Calculated properties

TiFe$_2$Co$_5$ in I4/mmm, tetragonal by DFT-r2SCAN (remark: doubtful) -> ΔH$_f$ -0.19 eV per atom
Ba$_2$ZnIn in Fm$\bar{3}$m, cubic by DFT-HSE06 -> theoretical electronic band gap 0.00 eV
Ba$_3$NiRu$_2$Ir$_3$As$_6$ in F222, orthorhombic by DFT-PBEsol -> ΔH$_f$ -0.67 eV per atom
La2PtAs2 in P63/mmc, (10-10) surface, 7.5 Å film by DFT-PBEsol -> E$_{vac}$ − E$_F$ 3.09 eV
Ag2GeSTe2 in Cmc21, (100) surface, 6.5 Å film by HSEsol -> theoretical electronic band gap 1.62 eV
24R-carborundum, Pd$_{Si}$ center (site 6 of 8), Pd doping level: 12.5% by DFT (LDA) (remark: doubtful) -> total magnetization of the cell 0.272 μ_B, largest atomic spin magnetic moment 0.063 μ_B
Cu6InO8 in Fm-3m by HSE12 -> bulk modulus B 152 GPa
GaAl$_5$N$_5$P in Cm, monoclinic, neutral V$_{Al}$ center (site 2 of 5), calculated in a cell of 36 atoms by DFT-HSE06 -> theoretical largest gap near E$_F$ 1.548 eV, theoretical E$_{gap}$ (HOMO-LUMO) 0.221 eV, total magnetization of the cell 1 μ_B, largest atomic spin magnetic moment 0.496 μ_B
Ca2Pd6Sn in P-3 by DFT-PBEsol -> density of states N(E) averaged over approximately E$_F$ ± 0.4 eV 0.429 states/eV per atom
MgCd$_6$S$_3$Te$_4$ in R3m, rhombohedral, neutral V$_{Cd}$ center (site 3 of 6), calculated in a cell of 42 atoms by r2SCAN+D3(BJ) (remark: doubtful: the moment doesn't fit the electron count, so bands are partly filled on this k-mesh) -> total magnetization of the cell 0.750 μ_B, largest atomic spin magnetic moment 0.113 μ_B
In3Ga2Sn2 in C2/m, (100) surface, 15.3 Å film by DFT-r2SCAN (remark: doubtful) -> E$_{vac}$ − E$_F$ 4.04 eV
InAl$_2$B in C2/m, monoclinic by DFT-PBEsol -> theoretical density 4.341 g/cc, ⟨d$_{NN}$⟩ 2.324 angstrom, average distance d$_{avg}$ from B to the 6 nearest atoms 2.188 angstrom
Cs$_2$PdAuO$_4$ (010) surface in Amm2, orthorhombic, 10.4 Å thick film by DFT-HSE06 -> E$_{vac}$ − E$_F$ 4.15 eV
lithium metaplumbate (Li$_2$PbO$_3$) in C2/c, monoclinic by DFT-PBEsol -> mean atomic volume 10.7 Å³ per atom
MoBiO$_4$ (010) surface in Pnc2, orthorhombic, 5.4 Å thick film by PET-OMat-S (machine-learned potential) -> γ$_{surf}$ 0.41 J m⁻²
Co$_3$Ga$_2$Al$_2$ (0001) surface in R$\bar{3}$m, rhombohedral, 19.2 Å thick film by DFT-HSE06 -> density of states N(E) averaged over approximately E$_F$ ± 0.2 eV 0.553 states/eV per atom
ZrNb$_2$CN$_2$ in P$\bar{3}$m1, trigonal, Ta$_{Zr}$ center, 1 out of 4 by DFT-PBEsol -> density of states N(E) averaged over approximately E$_F$ ± 0.4 eV 0.397 states/eV per atom
copper silver sulfide (AgCuS) in Pnma, orthorhombic, (100) surface plane, 15.9 Å thick film by DFT-PBEsol -> IP 3.56 eV
Cs$_2$InBr$_5$ in I4mm, tetragonal by PET-OMat-S+D3(BJ) (machine-learned potential) -> Hill-averaged shear modulus G$_H$ 3.33 GPa, VRH Young's modulus 9.03 GPa, single-crystal elastic constant C11 14.14 GPa, single-crystal elastic constant C12 7.40 GPa, single-crystal elastic constant C13 9.22 GPa, single-crystal elastic constant C33 13.54 GPa
Ni$_3$In in P6$_3$/mmc, hexagonal, Al$_{In}$ center, 1 out of 6 by vdW-DF-cx (remark: doubtful) -> total magnetization of the cell 2.577 μ_B
IrRhAl$_2$ (110) surface in Fm$\bar{3}$m, cubic, 6.3 Å thick film by BEEF-vdW (remark: doubtful: it includes the strain energy of another functional's geometry) -> γ$_{surf}$ 1.97 J m⁻²
Au$_2$Ag$_3$Zn$_6$ (100) surface in C2/m, monoclinic, 12.5 Å thick film by DFT-r2SCAN -> γ$_{surf}$ 0.77 J m⁻²
Ca4BiTe2Br in Cccm by sX-LDA -> theoretical electronic band gap 0.71 eV
Y$_4$BiS$_3$ in Cmmm, orthorhombic by DFT-PBEsol -> density of states N(E) averaged over approximately E$_F$ ± 0.4 eV 0.377 states/eV per atom